TiSi<sub>4</sub>C<sub>5</sub> [R3m], under 6 GPa pressure by r²SCAN => hole eff. mass (directional harmonic avg.) 0.704 m0